PBEsol ΔSCF on r²SCAN+rVV10 geometries run on clean In0.5Ga0.5As(110) surface, surface Ga atom (bonded to 3 As, and to O of the adsorbate; 0.5 Å below the adsorbate-free surface's top heavy atom) beside intact adsorbed hexafluoroacetylacetone (enol), coverage 0.69 per nm² (remark: its lab check passed, but had no case like this; the alloy is an ordered stand-in) finished: ΔBE(Ga 2p3/2) vs. the substrate peak = -0.19 eV